Task: estimate the r²SCAN+rVV10 result for the etch step (*Si)Si(OH)3 + H2O2(g) → *Si(OH) + Si(OH)4(g) (H2O2 breaking the last Si-Si back bond; once the site has reacted with 2 H2O) on Si(100)(2×1)-H, one H atop each dimer atom (1.18 nm² cell) (remark: not checked against measurements).
Answer: E_ads before reaction (negative = bound) -0.52 eV, E_rxn, isolated reactants to isolated products -5.16 eV, ΔE_rxn (separated reactants → adsorbed products, before desorption) -5.81 eV and product desorption energy 0.66 eV

Q: What does rev-vdW-DF2//r²SCAN+rVV10 give for the reaction O-H* + AlMe3 → O-AlMe2* + CH4 (first ligand exchange) on amorphous Ta2O5 with 4.7 OH/nm² (1.27 nm² cell) (remark: not checked against measurements; one patch of a glass that a learned potential made)?
A: The E_ads before reaction (negative = bound) is -1.47 eV, the energy of reaction between isolated reactants and isolated products is -2.72 eV, the overall reaction energy at the best site found, separated reactants to separated products is -3.07 eV, the ΔE_rxn from the separated reactants to the adsorbed products, prior to desorption is -2.88 eV and the desorption energy of the gaseous product is 0.15 eV.

Q: What does r²SCAN give for polar orthorhombic (Pca21) ZrO2 with Ce on 12.5% of the cation sites, with the dopants filling adjacent cation planes in turn, normal to the polar phase's c axis (stress-free, Zr28Ce4O64 cell, uniform polarization reversal through the tetragonal structure) (remark: the same calculation in r2SCAN+rVV10 missed its lab check; real films switch at far lower fields)?
A: The Ec (intrinsic, max. path slope, forward) is 5.2 MV/cm and the intrinsic switching field from the maximum slope of the energy path, backward is 5.3 MV/cm.

Q: What does r²SCAN-D4//ωB97X-D3(BJ) give for the reaction InOF(g) + e⁻ → InO(g) + F⁻(g) (remark: not checked against measurements)?
A: The 0 K thermochemical threshold energy is 0.82 eV.

Q: What does ωB97M-V without VV10//ωB97X-D3(BJ) give for gaseous SnMe(NH2)3 (name: triamido(methyl)tin)?
A: The permanent dipole moment (PDM) is 1.30 D.

Q: What does PBE0-D3(BJ) give for the gas-phase reaction ZrCpI3 → ZrCpI2 + I (remark: not checked against measurements)?
A: The DH_298 (bond dissociation enthalpy) is 310.5 kJ/mol and the reaction entropy at 298 K and 1 bar is 133 J/(mol K).

Q: What does PBEsol ΔSCF on r²SCAN+rVV10 geometries give for a Cl atom (in CH3AlCl; bonded to Al, and to Rh of the surface) of reacted AlMe2Cl (split into CH3AlCl (on Rh) and CH3 (on Rh)) on adsorbate-free Rh (111) facet (coverage 1.01 per nm²) (remark: not checked against measurements; other products may be lower)?
A: The core-level Cl 2p3/2 binding-energy shift (relative to Cl bonded to Al in gaseous AlMe2Cl, after adding the adsorbate-free surface's work function) is -1.56 eV.

Q: What does HISS give for interstitial N in beta-Ga2O3 [C2/m] (net spin 1 μB at charge 0 and 0 μB at charge -1, in a metastable form at charge -1) (remark: the host also self-traps holes; such values missed their lab check)?
A: The 0 K emission peak width (FWHM) for capture of a VBM hole by the -1 charge state is 0.56 eV.

Task: estimate the optB88-vdW on rev-vdW-DF2 geometries result for an ordered monolayer of the phosphonic acid C2H7O3P (R-PO(OH)2 → RPO3H* + H*, R = ethyl, H* on a surface anion) on unmodified HfO2(001) in the monoclinic phase (3.79 molecules per nm², 1 per cell) (remark: this kind of calculation missed its lab check; such changes were mostly too negative).
Answer: ΔΦ (vacuum level shift, no band bending) -1.64 eV

Task: estimate the r²SCAN with semicore states result for a Ga atom (bonded to 4 O at 1.82 to 1.94 Å) in In-Ga-Zn oxide (amorphous, 3:1:2 metal atomic ratio) (defect-free, quenched sample 4) (remark: such values missed their lab check; a learned potential made the glass).
Answer: NQCC C_Q for Ga-71 21.8 MHz

Q: What does r²SCAN give for polar orthorhombic (Pca21) ZrO2 with Ti on 6.25% of the cation sites ((001) film at +2% biaxial strain, one quasi-random Zr30Ti2O64 cell, single domain, axis 1 the long one and 3 along the polarization as counted from fluorite) (remark: not checked against measurements)?
A: The piezoelectric modulus d33,f of a laterally clamped film along the surface normal is -6.75 pm/V.

Task: estimate the harmonic transition-state theory on rev-vdW-DF2 result for the surface reaction SiH2CH3_ads → CH3_ads + SiH2_ads over Ni(111) (remark: this method missed its lab check on barriers).
Answer: log10 of the forward rate constant in s⁻¹ at 200 °C 1.7, log10 of the forward rate constant in s⁻¹ at 300 °C 3.5, log10 of the forward rate constant in s⁻¹ at 400 °C 4.8 and log10 of the backward rate constant in site⁻¹ s⁻¹ at 300 °C and unit coverages 7.5

Task: estimate the LAK ΔSCF on r²SCAN geometries result for an O atom (neighbours Zn at 1.88 Å (which has 4 O), Zn at 1.96 Å (4 O), Zn at 2.00 Å (3 O), Zn at 2.02 Å (4 O); 3.57 Å from the defect) at an O vacancy holding one H (charge -1; as H on metal; the missing O was bonded to 1 In, 1 Ga and 2 Zn; nearest metals Zn at 1.7 Å, Zn at 1.8 Å, Ga at 1.8 Å, In at 2.6 Å and Zn at 3.3 Å) in a-InGaZnO4 model prepared by cooling at 270 K/ps (remark: not checked against measurements; a learned potential made the glass; it may ionize in a larger cell; metals trap two of the electrons, and in HSE06 such forms are almost never as stable as charge +1; without the cell's charged background, about 0.2 eV higher per unit of positive charge).
Answer: ΔEB(O 1s) with respect to the pristine-film O average -0.48 eV

Q: What does CCSD(T)//ωB97X-D3(BJ) give for gaseous Co(CO)(NO)(OH2) (name: aqua(carbonyl)(nitrosyl)cobalt) (remark: not checked against measurements)?
A: The ionization energy without geometry relaxation is 6.99 eV, the IP_ad is 6.82 eV, the vertical electron affinity is 0.37 eV and the AEA to a weakly bound anionic complex of fragments is 0.94 eV.

Task: estimate the LAK on r²SCAN geometries result for an In atom (bonded to 6 O at 2.05 to 2.33 Å) in amorphous In-Ga-Zn oxide (In:Ga:Zn = 1:1:2) (defect-free, quenched sample 4) (remark: such values missed their lab check, which had only other elements; a learned potential made the glass).
Answer: C_Q (e²qQ/h) of ¹¹⁵In -277 MHz

Task: estimate the r²SCAN result for an O atom (bonded to 4 In; to 3 In without the defect; 3.33 Å from the defect) at an O vacancy (charge +2; the missing O was bonded to 3 In and 1 Ga; nearest metals In at 2.4 Å, In at 2.4 Å, In at 2.7 Å, Ga at 3.0 Å and Ga at 3.5 Å) in amorphous In-Ga-O with In:Ga = 3:1 (remark: not checked against measurements; a learned potential made the glass; includes a lasting rearrangement of the glass; without the cell's charged background, about 0.2 eV higher per unit of positive charge; with the core hole its sign may differ).
Answer: ΔEB(O 1s, initial state) with respect to the pristine-film O average -0.04 eV and initial-state oxygen 1s core-electron binding energy minus that of the same atom without the defect 0.08 eV

Q: What does r²SCAN give for a freestanding [0001]-oriented nanowire, 1.22 nm in diameter, of ruthenium [P63/mmc, #194] (37 atoms per repeat) (remark: magnetic here, unlike the bulk, perhaps spuriously; functionals differ widely on its moments)?
A: The Fermi-level DOS per atom is 1.12 states/(eV atom).

Q: What does LDA give for NaCl-type Al0.67Sc0.33N with calcium substituting for 8.33% of the cations and oxygen for 8.33% of the anions (stress-free, one quasi-random Al28Sc16Ca4N44O4 cell) (remark: the same calculation in r2SCAN+rVV10 missed its lab check)?
A: The total energy difference with respect to the wurtzite phase is 39.0 meV per formula unit.

Task: estimate the RPBE//rev-vdW-DF2 result for SiBr* → Br* + Si* on Mo(110) (remark: the saddle is mainly another motion than the bond's breaking).
Answer: activation barrier relative to the adsorbed reactant 0.38 eV

Task: estimate the r²SCAN (VASP) result for La on Ag's site at the intrinsic stacking fault on (111) in Ag [Fm-3m].
Answer: Bader charge of La at the site nearest the fault plane 1.4 e, distance from La on the site closest to the fault plane to its nearest Ag neighbor 3.019 Å, La off-site displacement (site nearest the fault plane) 0.00 Å, Bader charge on La in the bulk-like region far from the fault 1.4 e, shortest nearest-neighbour distance d(La–Ag) at a site remote from the fault 3.016 Å and off-center displacement of La far from the fault 0.00 Å

Q: What does r²SCAN+rVV10 give for the reaction InMe3 → C3H8In* + H* (by C-H scission, on the surface's metal atoms; InMe3 = trimethylindium) on clean TiN(100) (1.16 nm² cell) (remark: this method missed its lab check on barriers)?
A: The energy barrier with respect to the adsorbed state is 1.82 eV and the ETS − E(separated reactants) is 0.33 eV.

Q: What does RPBE-D3//r²SCAN+rVV10 give for AlCl3/Cl/Si0.5Ge0.5(100)-(2×1) with 1 ML Cl, i.e. one Cl per surface dimer atom (coverage 0.82 per nm², intact) (remark: not checked against measurements; one random arrangement of the alloy)?
A: The adsorption energy using one-half the total energy of free Al2Cl6 as the zero is 0.16 eV.

Q: What does r²SCAN give for Sc3RuC4 (scandium ruthenium carbide) [C2/m, #12] (r2SCAN structure, axes b < c < a)?
A: The average Fermi velocity is 4.17 ×10⁵ m/s.

Task: estimate the rev-vdW-DF2 + harmonic transition-state theory result for outdiffusion of oxygen at the Al3Ta(110) surface with Al termination (1.4 O atoms/nm², from its most stable site up to 2.15 Å deep to that on the surface) (remark: not checked against measurements).
Answer: log₁₀[k(200 °C)/s⁻¹] 6.5, log₁₀[k(300 °C)/s⁻¹] 7.7 and log₁₀[k(400 °C)/s⁻¹] 8.5

Q: What does rev-vdW-DF2//PBE0-D3(BJ) give for the gas-phase reaction MoO2(acac)2 → MoO(acac)2 + O (acac: acetylacetonate) (remark: not checked against measurements; a ground state's spin is unsure)?
A: The ΔH_298K of reaction is 616.6 kJ/mol.

Task: estimate the r²SCAN result for N on O's site in amorphous Ga-Zn oxide (Ga:Zn = 1:5) (charge 0, with N bonded to Ga at 1.91 Å, Zn at 1.97 Å, Zn at 1.99 Å, Zn at 2.17 Å) (remark: a learned potential made the glass).
Answer: net Bader charge of that nitrogen atom -1.25 e

Task: estimate the DD-r²SCAN result for Ga incorporated on the Sn sublattice adjacent to a H interstitial defect in rutile tin dioxide [P42/mnm, #136] (in its lowest form at each charge) (remark: not checked against measurements).
Answer: (+/0) CTL above the VBM 0.89 eV, d(ET − EV)/dp, +1/0 level -8 meV/GPa and pressure coefficient of the (+1/0) transition level relative to the conduction band, as depth below the CBM 62 meV/GPa

Task: estimate the RPBE ΔSCF on r²SCAN+rVV10 geometries result for a surface Al atom (bonded to 6 Ru and 3 Al, and to Cl of the adsorbate; level with the adsorbate-free surface's top heavy atom; one of 3 alike) beside reacted SiMeCl3 (split into CH3Si (on Al and Ru) and 3 × Cl (on Al and Ru)) on clean RuAl(110) (coverage 1.00 per nm²) (remark: its lab check passed, but had no case like this; other products may be lower).
Answer: binding energy offset of the aluminum 2p3/2 photoemission peak from the substrate's own peak 0.60 eV

Q: What does r²SCAN on HSE06 geometries give for C incorporated on the Si sublattice in alpha-quartz silica (charge +1, spin 1/2, about C1 symmetry, nucleus: O with 1 Si at 1.66 Å, with the most spin)?
A: The CQ(¹⁷O) is -15.5 MHz and the spin-up minus spin-down electron count in the atom's Voronoi cell is 0.905 electrons.

Task: estimate the r²SCAN with HSE06 band edges + a polaron self-interaction correction result for Na incorporated on the Y sublattice in cubic yttrium oxide (on the 8a site with 6 O neighbours at a mean 2.28 Å).
Answer: zero-phonon transition energy for electron capture by the q = -1 defect 4.14 eV, relaxation energy for electron capture in charge state -1 1.12 eV, avg. phonon energy (e⁻ capture at q = -1) 49 meV, lower limit of the Huang-Rhys parameter for electron capture at q = -1 22.9, classical ΔEb for nonradiative electron capture at charge -1 2.02 eV and emission FWHM at 300 K for electron capture in charge state -1 0.64 eV

Task: estimate the harmonic transition-state theory on optB88-vdW//rev-vdW-DF2 result for bond scission in adsorbed SiBrI2 yielding SiI2* + Br* on the Si/Ti-terminated (131) plane of the C54 polymorph of TiSi2 (Miller indices for a < b < c) (remark: the same calculation in rev-vdW-DF2 missed its lab check on barriers).
Answer: log10 of the forward rate constant in s⁻¹ at 200 °C 11.1, log10 of the forward rate constant in s⁻¹ at 300 °C 11.3, log10 of the forward rate constant in s⁻¹ at 400 °C 11.5 and log10 of the backward rate constant in site⁻¹ s⁻¹ at 300 °C and unit coverages 7.2

Task: estimate the HSE result for defect complex of an oxygen vacancy and an added hydrogen atom near the a-SiO2/a-InGaZnO4 heterointerface (model 2) (1.7 Å into the amorphous SiO2 from interface 1) (remark: one site in one model; one charge is only metastable; the passivant doesn't stay bonded at the defect; includes a wider rearrangement of the stack; an unsure charge correction; this method missed its lab check).
Answer: (+3/+2) charge transition level above the a-InGaZnO4 VBM 2.87 eV